Calculated properties

Q: What does Boltzmann equation in PET-MAD, on a structure that the potential relaxed and DFT didn't give for ordered Ga0.25Al0.75N (#215) (temperature: 300, grain: 20)?
A: The wave-like tunneling fraction of κL at 300 K from the Boltzmann transport equation with a machine learning potential is 0.80 %, the 4-phonon scattering normalised by total scattering for heat-transporting modes at 300 K (phonon Boltzmann equation, MLFF) is 1.7 %, the Λ at κ_cum/κL = 0.5 (MLP-based phonon BTE, 300 K) is 218.1 nm, the 300 K lattice thermal conductivity (LTC) along a from the Peierls–Boltzmann equation using a machine-learned potential is 119.24 W/(m·K), the κL along b at 300 K (BTE, MLIP) is 119.24 W/(m·K) and the c-axis κ_lat at 300 K from Boltzmann transport with a machine-learned force field is 119.24 W/(m·K).

Task: estimate the Boltzmann equation in PET-MAD, on a structure that the potential relaxed and DFT didn't result for Zn4SbTe2I (I-42m) (temperature: 300).
Answer: wave-like tunneling fraction of κL at 300 K from the Boltzmann transport equation with a machine learning potential 3.80 %, 4-phonon scattering normalised by total scattering for heat-transporting modes at 300 K (phonon Boltzmann equation, MLFF) 12.5 %, Λ at κ_cum/κL = 0.5 (MLP-based phonon BTE, 300 K) 76.8 nm, 300 K lattice thermal conductivity (LTC) along a from the Peierls–Boltzmann equation using a machine-learned potential 2.96 W/(m·K), κL along b at 300 K (BTE, MLIP) 2.96 W/(m·K) and c-axis κ_lat at 300 K from Boltzmann transport with a machine-learned force field 2.82 W/(m·K)

Task: estimate the Boltzmann equation in PET-OMat, on a structure that the potential relaxed and DFT didn't result for Cu2Ta4O11 (#15) (temperature: 300).
Answer: wave-like tunneling fraction of κL at 300 K from the Boltzmann transport equation with a machine learning potential 24.27 %, 4-phonon scattering normalised by total scattering for heat-transporting modes at 300 K (phonon Boltzmann equation, MLFF) 8.0 %, Λ at κ_cum/κL = 0.5 (MLP-based phonon BTE, 300 K) 7.8 nm, 300 K lattice thermal conductivity (LTC) along a from the Peierls–Boltzmann equation using a machine-learned potential 2.08 W/(m·K), κL along b at 300 K (BTE, MLIP) 1.98 W/(m·K) and c-axis κ_lat at 300 K from Boltzmann transport with a machine-learned force field 3.44 W/(m·K)

Task: estimate the Boltzmann equation in PET-MAD, on a structure that the potential relaxed and DFT didn't result for stannite-type Cu2HgSiTe4 (temperature: 300).
Answer: wave-like tunneling fraction of κL at 300 K from the Boltzmann transport equation with a machine learning potential 2.36 %, 4-phonon scattering normalised by total scattering for heat-transporting modes at 300 K (phonon Boltzmann equation, MLFF) 18.4 %, Λ at κ_cum/κL = 0.5 (MLP-based phonon BTE, 300 K) 122.8 nm, 300 K lattice thermal conductivity (LTC) along a from the Peierls–Boltzmann equation using a machine-learned potential 3.06 W/(m·K), κL along b at 300 K (BTE, MLIP) 3.06 W/(m·K) and c-axis κ_lat at 300 K from Boltzmann transport with a machine-learned force field 2.77 W/(m·K)

Task: estimate the Boltzmann equation in PET-MAD, on a structure that the potential relaxed and DFT didn't result for Ag3In2V3O12 (Ia-3d) (temperature: 300).
Answer: wave-like tunneling fraction of κL at 300 K from the Boltzmann transport equation with a machine learning potential 54.66 %, 4-phonon scattering normalised by total scattering for heat-transporting modes at 300 K (phonon Boltzmann equation, MLFF) 19.4 %, Λ at κ_cum/κL = 0.5 (MLP-based phonon BTE, 300 K) 10.2 nm, 300 K lattice thermal conductivity (LTC) along a from the Peierls–Boltzmann equation using a machine-learned potential 1.19 W/(m·K), κL along b at 300 K (BTE, MLIP) 1.19 W/(m·K) and c-axis κ_lat at 300 K from Boltzmann transport with a machine-learned force field 1.19 W/(m·K)

Q: What does Boltzmann equation in PET-MAD, on a structure that the potential relaxed and DFT didn't give for VOF3 (#88) (temperature: 300)?
A: The wave-like tunneling fraction of κL at 300 K from the Boltzmann transport equation with a machine learning potential is 41.00 %, the 4-phonon scattering normalised by total scattering for heat-transporting modes at 300 K (phonon Boltzmann equation, MLFF) is 13.0 %, the Λ at κ_cum/κL = 0.5 (MLP-based phonon BTE, 300 K) is 9.8 nm, the 300 K lattice thermal conductivity (LTC) along a from the Peierls–Boltzmann equation using a machine-learned potential is 1.02 W/(m·K), the κL along b at 300 K (BTE, MLIP) is 1.02 W/(m·K) and the c-axis κ_lat at 300 K from Boltzmann transport with a machine-learned force field is 0.54 W/(m·K).

Task: estimate the Boltzmann equation in PET-MAD, on a structure that the potential relaxed and DFT didn't result for MoSBr (F-43m) (temperature: 300).
Answer: wave-like tunneling fraction of κL at 300 K from the Boltzmann transport equation with a machine learning potential 2.98 %, 4-phonon scattering normalised by total scattering for heat-transporting modes at 300 K (phonon Boltzmann equation, MLFF) 4.3 %, Λ at κ_cum/κL = 0.5 (MLP-based phonon BTE, 300 K) 39.5 nm, 300 K lattice thermal conductivity (LTC) along a from the Peierls–Boltzmann equation using a machine-learned potential 4.14 W/(m·K), κL along b at 300 K (BTE, MLIP) 4.14 W/(m·K) and c-axis κ_lat at 300 K from Boltzmann transport with a machine-learned force field 4.14 W/(m·K)

Task: estimate the Boltzmann equation in PET-MAD, on a structure that the potential relaxed and DFT didn't result for ScGaO3 (#185) (temperature: 300).
Answer: wave-like tunneling fraction of κL at 300 K from the Boltzmann transport equation with a machine learning potential 6.44 %, 4-phonon scattering normalised by total scattering for heat-transporting modes at 300 K (phonon Boltzmann equation, MLFF) 4.3 %, Λ at κ_cum/κL = 0.5 (MLP-based phonon BTE, 300 K) 56.2 nm, 300 K lattice thermal conductivity (LTC) along a from the Peierls–Boltzmann equation using a machine-learned potential 11.18 W/(m·K), κL along b at 300 K (BTE, MLIP) 11.18 W/(m·K) and c-axis κ_lat at 300 K from Boltzmann transport with a machine-learned force field 13.18 W/(m·K)

Q: What does Boltzmann equation in PET-MAD, on a structure that the potential relaxed and DFT didn't give for AlSbO4 (#65) (temperature: 300)?
A: The wave-like tunneling fraction of κL at 300 K from the Boltzmann transport equation with a machine learning potential is 0.70 %, the 4-phonon scattering normalised by total scattering for heat-transporting modes at 300 K (phonon Boltzmann equation, MLFF) is 2.7 %, the Λ at κ_cum/κL = 0.5 (MLP-based phonon BTE, 300 K) is 65.4 nm, the 300 K lattice thermal conductivity (LTC) along a from the Peierls–Boltzmann equation using a machine-learned potential is 26.23 W/(m·K), the κL along b at 300 K (BTE, MLIP) is 42.70 W/(m·K) and the c-axis κ_lat at 300 K from Boltzmann transport with a machine-learned force field is 54.11 W/(m·K).

Task: estimate the Boltzmann equation in PET-MAD, on a structure that the potential relaxed and DFT didn't result for Mg4B6O13 (#217) (temperature: 300).
Answer: wave-like tunneling fraction of κL at 300 K from the Boltzmann transport equation with a machine learning potential 2.78 %, 4-phonon scattering normalised by total scattering for heat-transporting modes at 300 K (phonon Boltzmann equation, MLFF) 3.2 %, Λ at κ_cum/κL = 0.5 (MLP-based phonon BTE, 300 K) 92.8 nm, 300 K lattice thermal conductivity (LTC) along a from the Peierls–Boltzmann equation using a machine-learned potential 23.74 W/(m·K), κL along b at 300 K (BTE, MLIP) 23.74 W/(m·K) and c-axis κ_lat at 300 K from Boltzmann transport with a machine-learned force field 23.74 W/(m·K)

Task: estimate the Boltzmann equation in PET-MAD, on a structure that the potential relaxed and DFT didn't result for AgInSi2Sb4 (I-42m) (temperature: 300).
Answer: wave-like tunneling fraction of κL at 300 K from the Boltzmann transport equation with a machine learning potential 2.09 %, 4-phonon scattering normalised by total scattering for heat-transporting modes at 300 K (phonon Boltzmann equation, MLFF) 22.2 %, Λ at κ_cum/κL = 0.5 (MLP-based phonon BTE, 300 K) 32.6 nm, 300 K lattice thermal conductivity (LTC) along a from the Peierls–Boltzmann equation using a machine-learned potential 3.77 W/(m·K), κL along b at 300 K (BTE, MLIP) 3.77 W/(m·K) and c-axis κ_lat at 300 K from Boltzmann transport with a machine-learned force field 2.83 W/(m·K)

Task: estimate the Boltzmann equation in PET-MAD, on a structure that the potential relaxed and DFT didn't result for HfOSe (#198) (temperature: 300).
Answer: wave-like tunneling fraction of κL at 300 K from the Boltzmann transport equation with a machine learning potential 1.58 %, 4-phonon scattering normalised by total scattering for heat-transporting modes at 300 K (phonon Boltzmann equation, MLFF) 3.3 %, Λ at κ_cum/κL = 0.5 (MLP-based phonon BTE, 300 K) 43.7 nm, 300 K lattice thermal conductivity (LTC) along a from the Peierls–Boltzmann equation using a machine-learned potential 7.13 W/(m·K), κL along b at 300 K (BTE, MLIP) 7.13 W/(m·K) and c-axis κ_lat at 300 K from Boltzmann transport with a machine-learned force field 7.13 W/(m·K)

Q: What does Boltzmann equation in PET-MAD, on a structure that the potential relaxed and DFT didn't give for ordered BeTe0.25Se0.75 (#160) (temperature: 300, grain: 20)?
A: The wave-like tunneling fraction of κL at 300 K from the Boltzmann transport equation with a machine learning potential is 0.20 %, the 4-phonon scattering normalised by total scattering for heat-transporting modes at 300 K (phonon Boltzmann equation, MLFF) is 7.0 %, the Λ at κ_cum/κL = 0.5 (MLP-based phonon BTE, 300 K) is 107.1 nm, the 300 K lattice thermal conductivity (LTC) along a from the Peierls–Boltzmann equation using a machine-learned potential is 54.03 W/(m·K), the κL along b at 300 K (BTE, MLIP) is 54.03 W/(m·K) and the c-axis κ_lat at 300 K from Boltzmann transport with a machine-learned force field is 30.71 W/(m·K).

Q: What does Boltzmann equation in PET-MAD, on a structure that the potential relaxed and DFT didn't give for ordered Mg0.375Cd0.625S (#156) (temperature: 300)?
A: The wave-like tunneling fraction of κL at 300 K from the Boltzmann transport equation with a machine learning potential is 1.85 %, the 4-phonon scattering normalised by total scattering for heat-transporting modes at 300 K (phonon Boltzmann equation, MLFF) is 19.4 %, the Λ at κ_cum/κL = 0.5 (MLP-based phonon BTE, 300 K) is 41.1 nm, the 300 K lattice thermal conductivity (LTC) along a from the Peierls–Boltzmann equation using a machine-learned potential is 9.87 W/(m·K), the κL along b at 300 K (BTE, MLIP) is 9.87 W/(m·K) and the c-axis κ_lat at 300 K from Boltzmann transport with a machine-learned force field is 3.16 W/(m·K).

Task: estimate the Boltzmann equation in PET-MAD, on a structure that the potential relaxed and DFT didn't result for YZrNi2SnSb (#115) (temperature: 300).
Answer: wave-like tunneling fraction of κL at 300 K from the Boltzmann transport equation with a machine learning potential 1.88 %, 4-phonon scattering normalised by total scattering for heat-transporting modes at 300 K (phonon Boltzmann equation, MLFF) 5.0 %, Λ at κ_cum/κL = 0.5 (MLP-based phonon BTE, 300 K) 17.9 nm, 300 K lattice thermal conductivity (LTC) along a from the Peierls–Boltzmann equation using a machine-learned potential 7.33 W/(m·K), κL along b at 300 K (BTE, MLIP) 7.33 W/(m·K) and c-axis κ_lat at 300 K from Boltzmann transport with a machine-learned force field 6.64 W/(m·K)

Q: What does Boltzmann equation in PET-MAD, on a structure that the potential relaxed and DFT didn't give for YOF (C2/c) (temperature: 300)?
A: The wave-like tunneling fraction of κL at 300 K from the Boltzmann transport equation with a machine learning potential is 32.37 %, the 4-phonon scattering normalised by total scattering for heat-transporting modes at 300 K (phonon Boltzmann equation, MLFF) is 5.2 %, the Λ at κ_cum/κL = 0.5 (MLP-based phonon BTE, 300 K) is 37.3 nm, the 300 K lattice thermal conductivity (LTC) along a from the Peierls–Boltzmann equation using a machine-learned potential is 2.65 W/(m·K), the κL along b at 300 K (BTE, MLIP) is 2.53 W/(m·K) and the c-axis κ_lat at 300 K from Boltzmann transport with a machine-learned force field is 2.74 W/(m·K).

Task: estimate the Boltzmann equation in PET-MAD, on a structure that the potential relaxed and DFT didn't result for LiScGe (#216) (temperature: 300).
Answer: wave-like tunneling fraction of κL at 300 K from the Boltzmann transport equation with a machine learning potential 0.59 %, 4-phonon scattering normalised by total scattering for heat-transporting modes at 300 K (phonon Boltzmann equation, MLFF) 13.2 %, Λ at κ_cum/κL = 0.5 (MLP-based phonon BTE, 300 K) 206.1 nm, 300 K lattice thermal conductivity (LTC) along a from the Peierls–Boltzmann equation using a machine-learned potential 17.99 W/(m·K), κL along b at 300 K (BTE, MLIP) 17.99 W/(m·K) and c-axis κ_lat at 300 K from Boltzmann transport with a machine-learned force field 17.99 W/(m·K)

Task: estimate the Boltzmann equation in PET-MAD, on a structure that the potential relaxed and DFT didn't result for Li2CdSi (#216) (temperature: 300).
Answer: wave-like tunneling fraction of κL at 300 K from the Boltzmann transport equation with a machine learning potential 13.92 %, 4-phonon scattering normalised by total scattering for heat-transporting modes at 300 K (phonon Boltzmann equation, MLFF) 19.0 %, Λ at κ_cum/κL = 0.5 (MLP-based phonon BTE, 300 K) 12.0 nm, 300 K lattice thermal conductivity (LTC) along a from the Peierls–Boltzmann equation using a machine-learned potential 2.68 W/(m·K), κL along b at 300 K (BTE, MLIP) 2.68 W/(m·K) and c-axis κ_lat at 300 K from Boltzmann transport with a machine-learned force field 2.68 W/(m·K)

Q: What does Boltzmann equation in PET-OMat, on a structure that the potential relaxed and DFT didn't give for AgFePt2O6 (C2/m) (temperature: 300)?
A: The wave-like tunneling fraction of κL at 300 K from the Boltzmann transport equation with a machine learning potential is 0.62 %, the 4-phonon scattering normalised by total scattering for heat-transporting modes at 300 K (phonon Boltzmann equation, MLFF) is 8.0 %, the Λ at κ_cum/κL = 0.5 (MLP-based phonon BTE, 300 K) is 83.4 nm, the 300 K lattice thermal conductivity (LTC) along a from the Peierls–Boltzmann equation using a machine-learned potential is 26.36 W/(m·K), the κL along b at 300 K (BTE, MLIP) is 27.59 W/(m·K) and the c-axis κ_lat at 300 K from Boltzmann transport with a machine-learned force field is 8.08 W/(m·K).

Task: estimate the Boltzmann equation in PET-MAD, on a structure that the potential relaxed and DFT didn't result for CuPdO2 (I4122) (temperature: 300).
Answer: wave-like tunneling fraction of κL at 300 K from the Boltzmann transport equation with a machine learning potential 0.93 %, 4-phonon scattering normalised by total scattering for heat-transporting modes at 300 K (phonon Boltzmann equation, MLFF) 14.0 %, Λ at κ_cum/κL = 0.5 (MLP-based phonon BTE, 300 K) 105.2 nm, 300 K lattice thermal conductivity (LTC) along a from the Peierls–Boltzmann equation using a machine-learned potential 32.61 W/(m·K), κL along b at 300 K (BTE, MLIP) 32.61 W/(m·K) and c-axis κ_lat at 300 K from Boltzmann transport with a machine-learned force field 28.11 W/(m·K)

Q: What does Boltzmann equation in PET-OMat, on a structure that the potential relaxed and DFT didn't give for AgMnGe2O6 (#15) (temperature: 300)?
A: The wave-like tunneling fraction of κL at 300 K from the Boltzmann transport equation with a machine learning potential is 22.71 %, the 4-phonon scattering normalised by total scattering for heat-transporting modes at 300 K (phonon Boltzmann equation, MLFF) is 13.4 %, the Λ at κ_cum/κL = 0.5 (MLP-based phonon BTE, 300 K) is 9.4 nm, the 300 K lattice thermal conductivity (LTC) along a from the Peierls–Boltzmann equation using a machine-learned potential is 1.82 W/(m·K), the κL along b at 300 K (BTE, MLIP) is 2.00 W/(m·K) and the c-axis κ_lat at 300 K from Boltzmann transport with a machine-learned force field is 2.36 W/(m·K).

Q: What does Boltzmann equation in PET-MAD, on a structure that the potential relaxed and DFT didn't give for LiLuPt2Be8 (R3m) (temperature: 300)?
A: The wave-like tunneling fraction of κL at 300 K from the Boltzmann transport equation with a machine learning potential is 7.56 %, the 4-phonon scattering normalised by total scattering for heat-transporting modes at 300 K (phonon Boltzmann equation, MLFF) is 6.2 %, the Λ at κ_cum/κL = 0.5 (MLP-based phonon BTE, 300 K) is 31.8 nm, the 300 K lattice thermal conductivity (LTC) along a from the Peierls–Boltzmann equation using a machine-learned potential is 3.88 W/(m·K), the κL along b at 300 K (BTE, MLIP) is 3.88 W/(m·K) and the c-axis κ_lat at 300 K from Boltzmann transport with a machine-learned force field is 2.93 W/(m·K).

Task: estimate the Boltzmann equation in PET-MAD, on a structure that the potential relaxed and DFT didn't result for Be2GeO4 (#148) (temperature: 300).
Answer: wave-like tunneling fraction of κL at 300 K from the Boltzmann transport equation with a machine learning potential 1.76 %, 4-phonon scattering normalised by total scattering for heat-transporting modes at 300 K (phonon Boltzmann equation, MLFF) 2.4 %, Λ at κ_cum/κL = 0.5 (MLP-based phonon BTE, 300 K) 242.4 nm, 300 K lattice thermal conductivity (LTC) along a from the Peierls–Boltzmann equation using a machine-learned potential 26.03 W/(m·K), κL along b at 300 K (BTE, MLIP) 26.03 W/(m·K) and c-axis κ_lat at 300 K from Boltzmann transport with a machine-learned force field 39.94 W/(m·K)

Q: What does Boltzmann equation in PET-MAD, on a structure that the potential relaxed and DFT didn't give for CsK6NaPb2Ge6 (Pa-3) (temperature: 300)?
A: The wave-like tunneling fraction of κL at 300 K from the Boltzmann transport equation with a machine learning potential is 45.22 %, the 4-phonon scattering normalised by total scattering for heat-transporting modes at 300 K (phonon Boltzmann equation, MLFF) is 8.0 %, the Λ at κ_cum/κL = 0.5 (MLP-based phonon BTE, 300 K) is 10.8 nm, the 300 K lattice thermal conductivity (LTC) along a from the Peierls–Boltzmann equation using a machine-learned potential is 0.22 W/(m·K), the κL along b at 300 K (BTE, MLIP) is 0.22 W/(m·K) and the c-axis κ_lat at 300 K from Boltzmann transport with a machine-learned force field is 0.22 W/(m·K).

Task: estimate the Boltzmann equation in PET-MAD, on a structure that the potential relaxed and DFT didn't result for ZnSnTeO6 (#149) (temperature: 300).
Answer: wave-like tunneling fraction of κL at 300 K from the Boltzmann transport equation with a machine learning potential 1.54 %, 4-phonon scattering normalised by total scattering for heat-transporting modes at 300 K (phonon Boltzmann equation, MLFF) 3.9 %, Λ at κ_cum/κL = 0.5 (MLP-based phonon BTE, 300 K) 66.1 nm, 300 K lattice thermal conductivity (LTC) along a from the Peierls–Boltzmann equation using a machine-learned potential 13.94 W/(m·K), κL along b at 300 K (BTE, MLIP) 13.94 W/(m·K) and c-axis κ_lat at 300 K from Boltzmann transport with a machine-learned force field 15.43 W/(m·K)

Task: estimate the Boltzmann equation in PET-MAD, on a structure that the potential relaxed and DFT didn't result for ordered Ge0.5Si0.5O2 (#82) (temperature: 300).
Answer: wave-like tunneling fraction of κL at 300 K from the Boltzmann transport equation with a machine learning potential 1.00 %, 4-phonon scattering normalised by total scattering for heat-transporting modes at 300 K (phonon Boltzmann equation, MLFF) 28.0 %, Λ at κ_cum/κL = 0.5 (MLP-based phonon BTE, 300 K) 26.0 nm, 300 K lattice thermal conductivity (LTC) along a from the Peierls–Boltzmann equation using a machine-learned potential 15.64 W/(m·K), κL along b at 300 K (BTE, MLIP) 15.64 W/(m·K) and c-axis κ_lat at 300 K from Boltzmann transport with a machine-learned force field 10.84 W/(m·K)

Task: estimate the Boltzmann equation in PET-MAD, on a structure that the potential relaxed and DFT didn't result for ZnGe3As2 (#36) (temperature: 300).
Answer: wave-like tunneling fraction of κL at 300 K from the Boltzmann transport equation with a machine learning potential 1.41 %, 4-phonon scattering normalised by total scattering for heat-transporting modes at 300 K (phonon Boltzmann equation, MLFF) 9.4 %, Λ at κ_cum/κL = 0.5 (MLP-based phonon BTE, 300 K) 111.6 nm, 300 K lattice thermal conductivity (LTC) along a from the Peierls–Boltzmann equation using a machine-learned potential 15.09 W/(m·K), κL along b at 300 K (BTE, MLIP) 14.41 W/(m·K) and c-axis κ_lat at 300 K from Boltzmann transport with a machine-learned force field 14.01 W/(m·K)

Task: estimate the Boltzmann equation in PET-MAD, on a structure that the potential relaxed and DFT didn't result for CsNaZn3O4 (#14) (temperature: 300).
Answer: wave-like tunneling fraction of κL at 300 K from the Boltzmann transport equation with a machine learning potential 29.20 %, 4-phonon scattering normalised by total scattering for heat-transporting modes at 300 K (phonon Boltzmann equation, MLFF) 11.7 %, Λ at κ_cum/κL = 0.5 (MLP-based phonon BTE, 300 K) 8.0 nm, 300 K lattice thermal conductivity (LTC) along a from the Peierls–Boltzmann equation using a machine-learned potential 1.24 W/(m·K), κL along b at 300 K (BTE, MLIP) 1.22 W/(m·K) and c-axis κ_lat at 300 K from Boltzmann transport with a machine-learned force field 1.29 W/(m·K)

Task: estimate the Boltzmann equation in PET-MAD, on a structure that the potential relaxed and DFT didn't result for CdSe (#136) (temperature: 300).
Answer: wave-like tunneling fraction of κL at 300 K from the Boltzmann transport equation with a machine learning potential 3.29 %, 4-phonon scattering normalised by total scattering for heat-transporting modes at 300 K (phonon Boltzmann equation, MLFF) 28.5 %, Λ at κ_cum/κL = 0.5 (MLP-based phonon BTE, 300 K) 36.8 nm, 300 K lattice thermal conductivity (LTC) along a from the Peierls–Boltzmann equation using a machine-learned potential 2.17 W/(m·K), κL along b at 300 K (BTE, MLIP) 2.17 W/(m·K) and c-axis κ_lat at 300 K from Boltzmann transport with a machine-learned force field 2.94 W/(m·K)
Experiment gives CdSe (hexagonal, P63mc) a thermal conductivity of 6.9 W/(m K) (single crystal, along c, undoped). Experiment gives CdSe (hexagonal, point group 6mm, P63mc) a thermal conductivity of 6.2 W/(m K) (single crystal, in the basal plane, 293 K).

Q: What does Boltzmann equation in PET-MAD, on a structure that the potential relaxed and DFT didn't give for CsRbLa2Si2O8 (#4) (temperature: 300)?
A: The wave-like tunneling fraction of κL at 300 K from the Boltzmann transport equation with a machine learning potential is 26.00 %, the 4-phonon scattering normalised by total scattering for heat-transporting modes at 300 K (phonon Boltzmann equation, MLFF) is 6.0 %, the Λ at κ_cum/κL = 0.5 (MLP-based phonon BTE, 300 K) is 8.3 nm, the 300 K lattice thermal conductivity (LTC) along a from the Peierls–Boltzmann equation using a machine-learned potential is 1.30 W/(m·K), the κL along b at 300 K (BTE, MLIP) is 1.50 W/(m·K) and the c-axis κ_lat at 300 K from Boltzmann transport with a machine-learned force field is 1.04 W/(m·K).

Task: estimate the Boltzmann equation in PET-MAD, on a structure that the potential relaxed and DFT didn't result for AlBO3 (P6322) (temperature: 300, grain: 20).
Answer: wave-like tunneling fraction of κL at 300 K from the Boltzmann transport equation with a machine learning potential 1.45 %, 4-phonon scattering normalised by total scattering for heat-transporting modes at 300 K (phonon Boltzmann equation, MLFF) 3.6 %, Λ at κ_cum/κL = 0.5 (MLP-based phonon BTE, 300 K) 27.7 nm, 300 K lattice thermal conductivity (LTC) along a from the Peierls–Boltzmann equation using a machine-learned potential 26.06 W/(m·K), κL along b at 300 K (BTE, MLIP) 26.06 W/(m·K) and c-axis κ_lat at 300 K from Boltzmann transport with a machine-learned force field 27.31 W/(m·K)

Task: estimate the Boltzmann equation in PET-MAD, on a structure that the potential relaxed and DFT didn't result for CuCdAl3Sb2Te3 (P1) (temperature: 300).
Answer: wave-like tunneling fraction of κL at 300 K from the Boltzmann transport equation with a machine learning potential 0.91 %, 4-phonon scattering normalised by total scattering for heat-transporting modes at 300 K (phonon Boltzmann equation, MLFF) 11.2 %, Λ at κ_cum/κL = 0.5 (MLP-based phonon BTE, 300 K) 203.5 nm, 300 K lattice thermal conductivity (LTC) along a from the Peierls–Boltzmann equation using a machine-learned potential 6.51 W/(m·K), κL along b at 300 K (BTE, MLIP) 6.98 W/(m·K) and c-axis κ_lat at 300 K from Boltzmann transport with a machine-learned force field 6.69 W/(m·K)